First-principles data

Within GGA-PBEsol, vanadium on the Fe site in LiLa2FeO6 (R-3, rhombohedral) (1-in-4 replacement) (remark: not the ground state) is found to have a substitution energy of -4.01 eV.
The (110) surface of Y2ZrAs3 (I4/mmm) (5.6 Å film) was studied in HSE (remark: doubtful: it includes the strain energy of another functional's geometry), where its surface energy equals 0.69 J/m².